Computed values

TiSnPt2S8 (space group P2/m, #10), neutral S_{Pt} center (site 2 of 2), 24-atom cell, from the pure elements by PET-OMat-S (machine-learned potential) (remark: doubtful: it includes the strain energy of another functional's geometry) → energy of formation 2.73 eV
Mg3GaAlN4 (space group Cc, #9), neutral Va_{Ga} center, 36-atom cell, from the pure elements by DFT-PBEsol → energy of formation 5.34 eV
InGa4Al2P7 (space group R3m, #160), neutral Ga_{P} center (site 4 of 7), 42-atom cell, from the pure elements by r2SCAN+D4 (remark: doubtful: it includes the strain energy of another functional's geometry) → energy of formation 3.02 eV
Al6P2As3Sb (space group Pmm2, #25), neutral Va_{P} center (site 2 of 2), 24-atom cell, from the pure elements by hybrid DFT (HSE06) (remark: doubtful: it includes the strain energy of another functional's geometry) → energy of formation 4.44 eV